1. InGaZnO4 quenched into the amorphous state at 3 K ps⁻¹, O atom (bonded to 2 In and 2 Zn at 1.94 to 2.20 Å), defect-free, quenched sample 2: DFT-r2SCAN (remark: such values missed their lab check; a learned potential made the glass) oxygen-17 quadrupolar coupling C_Q -2.63 MHz, EFG tensor asymmetry 0.89